Calculated properties

[r²SCAN, harmonic] AuPd2 [Pnma], element: Au: root-mean-square displacement of Au along one axis at 298 K by r2SCAN = 0.077 Å